DFT results

Task: estimate the transition-state theory on optB88-vdW//r2SCAN+rVV10 (no better than guessing on published processes) result for the initial uptake of bis(cyclopentadienyl)dimethylhafnium with no inhibitor on clean Cu(111) compared with amorphous HfO2 with an OH density of 6.7 nm⁻² (precursor partial pressure 10 Pa) (remark: r2SCAN+rVV10 missed its lab check on sticking probabilities; first steps on ideal surfaces, not a film's selectivity; one patch of a glass that a learned potential made; the limits are for a further step that takes 1 s or no time; this approach missed its lab check on selectivity; uptake on Cu(111) may be too high).
Answer: lower limit of log10 of the uptake rate on Cu(111) over that on HfO2 (150 °C) -9.4, lower limit of log10 of the uptake rate on Cu(111) over that on HfO2 (250 °C) -6.0, lower limit of log10 of the uptake rate on Cu(111) over that on HfO2 (350 °C) -4.7, upper limit of log10 of the uptake rate on Cu(111) over that on HfO2 (150 °C) -4.0, upper limit of log10 of the uptake rate on Cu(111) over that on HfO2 (250 °C) -3.1 and upper limit of log10 of the uptake rate on Cu(111) over that on HfO2 (350 °C) -2.5